Calculated properties

- Ta₂CuCS₂ (No. 156): GGA-PBEsol second-order elastic constant C33 321.7 GPa, second-order elastic constant C44 70.40 GPa, direction-averaged Drude plasma frequency 4.170 eV, free-carrier plasma energy in the ab plane 4.945 eV, ωp ∥ c 1.804 eV, directionally averaged resistivity–mean free path product 18.92 10⁻¹⁶ Ω m²
- VAl5 (P6322): GGA-PBEsol second-order elastic constant C33 213.4 GPa, second-order elastic constant C44 80.81 GPa, Poisson's ratio (Voigt–Reuss–Hill average) 0.236, longitudinal sound speed in the polycrystalline material 7.725 km/s, shear sound speed (polycrystalline) 4.539 km/s, θD^el 606.8 K
- Hf₄InGaN₂ (No. 187): GGA-PBEsol second-order elastic constant C33 264.8 GPa, second-order elastic constant C44 113.1 GPa, Poisson's ratio (Voigt–Reuss–Hill average) 0.242, longitudinal sound speed in the polycrystalline material 4.969 km/s, shear sound speed (polycrystalline) 2.900 km/s, θD^el 381.9 K
- Sr2CdO3 (I4/mmm): LDA second-order elastic constant C33 231.0 GPa, second-order elastic constant C44 56.14 GPa, Poisson's ratio (Voigt–Reuss–Hill average) 0.265, longitudinal sound speed in the polycrystalline material 5.732 km/s, shear sound speed (polycrystalline) 3.241 km/s, θD^el 434.3 K
- LaPt2Ag3 (P6/mmm): GGA-PBEsol second-order elastic constant C33 234.7 GPa, second-order elastic constant C44 45.56 GPa, direction-averaged Drude plasma frequency 4.275 eV, free-carrier plasma energy in the ab plane 3.191 eV, ωp ∥ c 5.871 eV, directionally averaged resistivity–mean free path product 21.09 10⁻¹⁶ Ω m²
- Sc2Ru3Pt (R-3m): GGA-PBEsol second-order elastic constant C33 344.5 GPa, second-order elastic constant C44 93.28 GPa, Poisson's ratio (Voigt–Reuss–Hill average) 0.330, longitudinal sound speed in the polycrystalline material 5.577 km/s, shear sound speed (polycrystalline) 2.812 km/s, θD^el 371.5 K
- CaAu₂GaAl (No. 119): GGA-PBEsol second-order elastic constant C33 132.2 GPa, second-order elastic constant C44 30.58 GPa, direction-averaged Drude plasma frequency 6.327 eV, free-carrier plasma energy in the ab plane 6.654 eV, ωp ∥ c 5.615 eV, directionally averaged resistivity–mean free path product 10.11 10⁻¹⁶ Ω m²
- Ca2RuGa3 (R-3m): GGA-PBEsol second-order elastic constant C33 172.2 GPa, second-order elastic constant C44 60.34 GPa, direction-averaged Drude plasma frequency 4.049 eV, free-carrier plasma energy in the ab plane 4.200 eV, ωp ∥ c 3.729 eV, directionally averaged resistivity–mean free path product 14.14 10⁻¹⁶ Ω m²
- TiRuAl₆ (No. 123): GGA-PBEsol second-order elastic constant C33 192.6 GPa, second-order elastic constant C44 97.94 GPa, Poisson's ratio (Voigt–Reuss–Hill average) 0.257, longitudinal sound speed in the polycrystalline material 7.262 km/s, shear sound speed (polycrystalline) 4.153 km/s, θD^el 559.8 K
- CdSiF6 (R-3): GGA-PBEsol second-order elastic constant C33 64.97 GPa, second-order elastic constant C44 36.39 GPa, Poisson's ratio (Voigt–Reuss–Hill average) 0.137, longitudinal sound speed in the polycrystalline material 3.480 km/s, shear sound speed (polycrystalline) 2.257 km/s, θD^el 315.9 K
- CaWSe₄ (No. 88): r²SCAN second-order elastic constant C33 30.69 GPa, second-order elastic constant C44 6.19 GPa, frequency of the highest optical mode at Γ in the computed cell 313.7 cm-1, Poisson's ratio (Voigt–Reuss–Hill average) 0.378, longitudinal sound speed in the polycrystalline material 2.890 km/s, shear sound speed (polycrystalline) 1.280 km/s
- Y₃Cu₂PdIn₃ (No. 189): HSE second-order elastic constant C33 92.45 GPa, second-order elastic constant C44 64.15 GPa, frequency of the highest optical mode at Γ in the computed cell 171.4 cm-1, Poisson's ratio (Voigt–Reuss–Hill average) 0.293, longitudinal sound speed in the polycrystalline material 4.313 km/s, shear sound speed (polycrystalline) 2.332 km/s